Simulation summary

## MnFeCo20Pd2 in Amm2
GGA-PBEsol results
remark: doubtful: the cells may be in different spin or electronic states, so their differences needn't come from the stated change
formation energy from the elements: 0.07 eV/atom

## PdNi₆ in No. 166
MACE-MPA-0 (machine-learned potential) results
softest optical mode frequency at q = 0 (negative if unstable): 60.97 cm-1